Simulation summary

r2SCAN run on Na2Sb2(C2O4)F6 (C2/c) finished: splitting of the top two valence bands = 0.01 eV
r2SCAN run on Fr2TlZrOF5 (I4mm) finished: splitting of the top two valence bands = 0.66 eV
r2SCAN run on Ca2AcCuS4 (Cmcm) finished: splitting of the top two valence bands = 0.01 eV
r²SCAN+rVV10 run on Cs3NdTm2Se6 (C2/m) finished: splitting of the top two valence bands = 0.00 eV
r²SCAN+rVV10 run on CsAuBr2Cl (I4/mmm) finished: splitting of the top two valence bands = 0.87 eV
r²SCAN+rVV10 run on Fr2SnI6 (Fm-3m) finished: splitting of the top two valence bands = 0.00 eV
r2SCAN run on PbCuO2Cl (Cmcm) finished: splitting of the top two valence bands = 0.47 eV
r2SCAN run on NaNi2S3 (P-3m1) finished: splitting of the top two valence bands = 0.02 eV
r2SCAN run on Ca2BiO2(AsO4) (Cmc2_1) finished: splitting of the top two valence bands = 0.32 eV
r2SCAN run on zircon-type dysprosium vanadate finished: splitting of the top two valence bands = 0.06 eV
r²SCAN+rVV10 run on Cs(NH3)2NH2 (C222_1) finished: splitting of the top two valence bands = 0.00 eV
r2SCAN run on rubidium triborate (P2_12_12_1) finished: splitting of the top two valence bands = 0.00 eV
r²SCAN+rVV10 run on C16H10Br12 (P-1) finished: splitting of the top two valence bands = 0.56 eV
r²SCAN+rVV10 run on K3NdSm2Se6 (C2/m) finished: splitting of the top two valence bands = 0.00 eV
r²SCAN+rVV10 run on C14H8CdN4O4 (P2_1/c) finished: splitting of the top two valence bands = 0.00 eV
r2SCAN run on Zn3Mo2O9 (P2_1/m) finished: splitting of the top two valence bands = 0.37 eV
r²SCAN+rVV10 run on C11H17N3O3 (Pc) finished: splitting of the top two valence bands = 0.00 eV
r²SCAN+rVV10 run on Fr2CuBrCl6 (I4/mmm) finished: splitting of the top two valence bands = 0.00 eV
r²SCAN+rVV10 run on C13H11ClN2OPt (P-1) finished: splitting of the top two valence bands = 0.05 eV
r2SCAN run on CaBi2(O2)(PO4)2 (Fdd2) finished: splitting of the top two valence bands = 0.13 eV
r²SCAN+rVV10 run on CH6GeI3N3 (P2_1/c) finished: splitting of the top two valence bands = 0.00 eV
r2SCAN run on Ca2Sb2O5 (Pnma) finished: splitting of the top two valence bands = 0.00 eV
r2SCAN run on Sr2ErBiO6 (P21/c) finished: splitting of the top two valence bands = 0.00 eV
r²SCAN+rVV10 run on C8H10N14O4 (P-1) finished: splitting of the top two valence bands = 0.11 eV
r²SCAN+rVV10 run on Si2H6S (Pbcn) finished: splitting of the top two valence bands = 0.00 eV
r²SCAN+rVV10 run on Ca3In2Br8 (C2/m) finished: splitting of the top two valence bands = 0.05 eV
r2SCAN run on TlAsS2O8 (R-3) finished: splitting of the top two valence bands = 1.03 eV
r²SCAN+rVV10 run on C14H32I4P2Se2 (P-1) finished: splitting of the top two valence bands = 0.46 eV
r2SCAN run on K3PrTb2O6 (C2/m) finished: splitting of the top two valence bands = 0.00 eV
r2SCAN run on NaCaTaO4 (Cmcm) finished: splitting of the top two valence bands = 0.08 eV
r2SCAN run on Ca3WO5Cl2 (Pnma) finished: splitting of the top two valence bands = 0.00 eV
r²SCAN+rVV10 run on AgIn5Se4S4 (P-42m) finished: splitting of the top two valence bands = 0.00 eV